Calculated properties

Task: estimate the HSE06 on r2SCAN+rVV10 geometries result for a free-standing (101) film of 8 cation layers cut from polar orthorhombic (Pca21) ZrO2 (polar axis c, at +1.5% biaxial strain, bare) (remark: not checked against measurements).
Answer: energy of the corresponding bulk at the same strain with respect to unstrained monoclinic (P21/c) bulk 81.5 meV per cation

Q: What does PBEsol on r2SCAN+rVV10 geometries give for a vacuum-separated Hf0.5Zr0.5O2 (010) slab containing 6 cation planes and constructed from the non-centrosymmetric orthorhombic structure (space group Pca2_1) (polar axis: c, cation order: alternating Hf/Zr planes, biaxial strain: +1.5%, adsorbates: none) (remark: not checked against measurements)?
A: The energy of the corresponding bulk at the same strain with respect to unstrained monoclinic (P21/c) bulk is 76.2 meV per cation.